{"formula": "Ba4BiAsO8", "sg": "Cmmm", "case": "on the lattice of Ba4BiSbO8", "xc": "r2SCAN", "remark": "without LO-TO splitting", "top zone-centre optical mode [cm⁻¹]": 597}